one Pt atom on free-standing monolayer h-BN with a single N vacancy, where it lands from below | r2SCAN+rVV10 | Bader effective charge of Pt, positive for electron loss -1.25 e | local magnetic moment on the Pt atom from Hirshfeld partitioning 0.64 μB | total spin moment M_tot 1 μB | shortest Pt-B distance 2.00 Å
SiH₂Br on Si-terminated tetragonal MoSi₂(112) | RPBE//rev-vdW-DF2 (remark: the same calculation in rev-vdW-DF2 missed its lab check; some starts fell apart, so it may be short-lived) | formation energy E_f with respect to gaseous SiH₄, HBr and H₂ -1.17 eV